First-principles data

Calculations on the sodium yttrium bismuth oxide Na₄Y₃BiO₈ (R3̄m) with r2SCAN yield an electrons per atom (filled shells, O 2p) of 5.1 and a band centre from the valence band top (filled shells, O 2p) of -2.44 eV.
With r2SCAN+U, we obtain for the sodium indium plutonium bromide Na₂InPuBr₆ (R3) an electrons per atom (filled shells, Br 4p) of 5.5 and a band centre from the valence band top (filled shells, Br 4p) of -2.27 eV.
With r2SCAN, we obtain for intermetallic PdCu₂Zn₃ (P4/mmm) an electrons per atom (filled shells, Pd 4d) of 9.6, a band centre from the Fermi level (filled shells, Pd 4d) of -3.32 eV, an electrons per atom (filled shells, Cu 3d) of 9.8, a band centre from the Fermi level (filled shells, Cu 3d) of -3.39 eV, an electrons per atom (filled shells, Zn 3d) of 10 and a band centre from the Fermi level (filled shells, Zn 3d) of -7.64 eV.
With r2SCAN, we obtain for the magnesium zirconium sulfide Mg₆ZrS₈ (Fm3̄m) an electrons per atom (filled shells, Zr 4d) of 2.6, an electrons per atom (filled shells, S 3p) of 5.3 and a band centre from the valence band top (filled shells, S 3p) of -2.12 eV.
With r2SCAN, we obtain for Ba2Au3ZnSn4 (P-4m2) an electrons per atom (filled shells, Ba 5p) of 6.0, a band centre from the Fermi level (filled shells, Ba 5p) of -13.72 eV, an electrons per atom (filled shells, Au 5d) of 9.7, a band centre from the Fermi level (filled shells, Au 5d) of -4.88 eV, an electrons per atom (filled shells, Zn 3d) of 10 and a band centre from the Fermi level (filled shells, Zn 3d) of -7.44 eV.
Calculations on LiCuP3O9 (P-1) with r2SCAN+U yield an electrons per atom (filled shells, Cu 3d) of 9.1, a band centre from the valence band top (filled shells, Cu 3d) of -2.80 eV, an electrons per atom (filled shells, P 3p) of 1.1, a band centre from the valence band top (filled shells, P 3p) of -5.94 eV, an electrons per atom (filled shells, O 2p) of 5.1 and a band centre from the valence band top (filled shells, O 2p) of -3.15 eV.
With r2SCAN, we obtain for Ag3Zn6Ga2 (C2/m) an electrons per atom (filled shells, Ga 4p) of 2.6 and a band centre from the Fermi level (filled shells, Ga 4p) of -3.90 eV.
Calculations on NiTa2Te2O10 (P-1) with r2SCAN+U yield an electrons per atom (filled shells, Te 5p) of 1.8, a band centre from the valence band top (filled shells, Te 5p) of -4.64 eV, an electrons per atom (filled shells, O 2p) of 5.0 and a band centre from the valence band top (filled shells, O 2p) of -2.84 eV.